First-principles data

Sc$_{7}$Hf [Immm, #71] by DFT-r2SCAN -> net magnetic moment 0.00 μB per atom
GdMn$_{12}$ [Imm2, #44] by DFT-r2SCAN -> net magnetic moment 0.00 μB per atom